Computed values

tetragonal copper chromite (space group I4_1/amd, #141), gap: own, wavelength: 220, period: 114, width: 34, height: 171; Meep, on r2SCAN+U; ER of the wire-grid polarizer (WGP) at 220 nm: 36.4 dB; TM transmittance of the wire-grid polarizer at 220 nm: 21 %